Computed values

DFT (PBEsol) gives Ti₂V₂Si₃Ge (Fmm2) an average distance between Si and its 12 nearest neighbours of 2.709 Å.